1. Al5AsPSb3 in Imm2, under 2 GPa: MS0 average volume per atom 25.6 A^3/atom